DFT results

crystal	system	method	remark	result
amorphous GeSe	reaction Ge-Ge + HF → Ge-F + H-Ge of one molecule with one Ge-Ge bond, at one 2.5 Å bond picked as typical, with the attacked Ge bonded to 2 Se and 2 Ge, and the leaving Ge to 2 Se and 2 Ge at angles of 92°, 99° and 144° to the bond	r2SCAN+rVV10	this method missed its lab check on reaction energies; a learned potential made the glass	free energy of reaction (each gas at 1 bar, 25 °C) 0.79 eV; free energy of reaction (each gas at 1 bar, 400 °C) 1.34 eV; free energy of reaction (each gas at 1 bar, 900 °C) 2.04 eV
gas-phase protolysis Mo(CH2CHCH2)Cp(CO)2 + (CH3)2NNH2 → Mo(CH3N(CH3)NH)Cp(CO)2 + CH3CHCH2	-	transition-state theory with Eckart tunneling on PBE0-D3(BJ)//ωB97X-D3(BJ)	the same calculation in ωB97M-V missed its lab check on rates	log10 of the rate constant in cm³ molecule⁻¹ s⁻¹ (100 °C, high-pressure limit) -30.3; log10 of the rate constant in cm³ molecule⁻¹ s⁻¹ (200 °C, high-pressure limit) -27.3; log10 of the rate constant in cm³ molecule⁻¹ s⁻¹ (300 °C, high-pressure limit) -25.2; log10 of the rate constant in cm³ molecule⁻¹ s⁻¹ (400 °C, high-pressure limit) -23.7